Simulation summary

unsupported 8-cation-layer Hf₀.₅Zr₀.₅O₂ (110) slab cleaved from the tetragonal P42/nmc phase, indexing cell: 3.6 × 3.6 × 5.2 Å, cation order: alternating Hf/Zr planes, adsorbates: none by r2SCAN on r2SCAN+rVV10 geometries (remark: not checked against measurements; it may have no barrier to the lower form; only metastable) → surface energy (mean of both faces) 1.76 J m⁻², excess energy over the monoclinic bulk crystal (space group P21/c) 474.8 meV per cation, size of the vacuum-level shift from one face to the other 0.01 eV
niobium silicide (NbSi₂) [P6₄22], (101̄1) surface plane, outer planes as cut: Nb/NbSi/Si/Si at depths of 0.0/0.6/1.1/1.7 Å by RPBE//rev-vdW-DF2 (remark: not checked against measurements) → surface energy (at mid-range chemical potentials) 2.56 J m⁻²
unsupported 6-cation-layer HfO₂ (001) slab cleaved from the tetragonal P42/nmc phase, indices based on a 3.6 × 3.6 × 5.2 Å unit cell, -1.5% in-plane biaxial strain, no adsorbates by HSE06 on r2SCAN+rVV10 geometries (remark: not checked against measurements) → surface energy (mean of both faces, relative to the equally strained crystal) 1.29 J m⁻², energy difference ΔE relative to the undeformed monoclinic (P21/c) bulk crystal 517.1 meV per cation, relative energy of the identically strained bulk counterpart (unstrained monoclinic P21/c bulk taken as zero) 184.8 meV per cation, size of the vacuum-level shift from one face to the other 0.00 eV
a free-standing (001) film of 12 cation layers cut from rutile (P42/mnm) TiO2, bare by r2SCAN on r2SCAN+rVV10 geometries (remark: not checked against measurements) → surface energy (mean of both faces) 1.45 J m⁻², size of the vacuum-level shift from one face to the other 0.01 eV
a free-standing (101) film of 5 cation layers cut from tetragonal (P42/nmc) ZrO2, indexed on a 3.6 × 3.6 × 5.2 Å cell, with 3 HCl taken up on each face per 45 Å² cell by LDA on r2SCAN+rVV10 geometries (remark: not checked against measurements) → surface energy (mean of both faces, relative to the crystal and free HCl at 0 K) -0.31 J m⁻², relative energy (references: bulk monoclinic P21/c and free HCl, 0 K) -33.3 meV per cation, parent bulk phase energy with the monoclinic (P21/c) bulk set to zero 54.7 meV per cation, adsorption energy per HCl relative to the bare film (negative if favorable) -1.628 eV
RuSi [Pm-3m], (100) surface, outer planes as cut: Si/Ru/Si/Ru at depths of 0.0/1.5/2.9/4.4 Å by r2SCAN+rVV10//rev-vdW-DF2 (remark: not checked against measurements) → surface energy (at mid-range chemical potentials) 3.43 J m⁻²
Ni2Si [Pnma], (101) surface, outer planes as cut: Ni/Ni/Ni/Si at depths of 0.0/0.3/0.4/0.7 Å, axes: 5.0 × 3.7 × 7.0 Å by optB88-vdW//rev-vdW-DF2 (remark: not checked against measurements) → surface energy (at mid-range chemical potentials) 2.54 J m⁻²
substrate-free alpha-Al₂O₃ film (R3̄c corundum) with (101̄0) orientation and 12 layers of cations, Miller indices referred to a 4.8 × 4.8 × 13.0 Å cell, 3 NH₃ adsorbed per 62 Å² surface cell on each side by r2SCAN+rVV10 (remark: not checked against measurements) → surface energy (mean of both faces, relative to the crystal and free NH3 at 0 K) 1.31 J m⁻², energy with respect to the bulk α phase (corundum, R3̄c) and gas-phase NH₃ at 0 K 209.7 meV per cation, adsorption energy per NH₃ relative to the bare film (negative if favorable) -1.729 eV
substrate-free alpha-Ga₂O₃ film (R3̄c corundum) with (011̄2) orientation and 3 layers of cations, pristine surface, indexed using lattice parameters 5.0, 5.0 and 13.4 Å by LDA on r2SCAN+rVV10 geometries (remark: not checked against measurements) → surface energy (mean of both faces) 1.74 J m⁻², energy relative to the bulk β (C2/m) phase 954.9 meV per cation, energy of the crystal that it was cut from relative to the bulk β (C2/m) phase -6.1 meV per cation, size of the vacuum-level shift from one face to the other 1.27 eV
(101̄0) slab in vacuum with 6 cation layers cleaved from bulk wurtzite GaN (space group P6_3mc), 2×1 slab, coverage of 2 HF per 33 Å² on each face by r2SCAN on r2SCAN+rVV10 geometries (remark: not checked against measurements) → surface energy (mean of both faces, relative to the crystal and free HF at 0 K) -0.80 J m⁻², energy relative to bulk wurtzite (P63mc) and isolated HF at 0 K -136.7 meV per cation, adsorption energy per HF relative to the bare film (negative if favorable) -2.754 eV
free-standing GeO₂(101) thin film (rutile, P42/mnm, 7 cation layers), without adsorbed species by one-shot HSE06 on r2SCAN+rVV10 orbitals and geometries (remark: not checked against measurements) → surface energy (mean of both faces) 1.60 J m⁻², excess energy over the rutile-type (P42/mnm) bulk crystal 330.7 meV per cation
CoSi2, (221) surface, fluorite structure, unreconstructed, terrace ending in a whole Si-Co-Si layer, vicinal to (111), lowest-energy edge termination in PBEsol at midway chemical potentials, whose least coordinated atom is Co with 6 neighbours, stoichiometric by RPBE on rescaled PBEsol geometries (remark: not checked against measurements) → surface energy 1.49 J m⁻²